DFT results

Task: estimate the DFT-r2SCAN result for a strontium–aluminum defect pair (SrHf–AlHf) in monoclinic hafnium(IV) oxide in P21/c (remark: the host may rearrange around Al_Hf–Sr_Hf(-1); the host may rearrange around Sr_Hf(0)).
Answer: binding energy (positive means attraction) for (Al_{Hf}-Sr_{Hf})[−] formed from Al_{Hf}[−] + Sr_{Hf}[0] 1.76 eV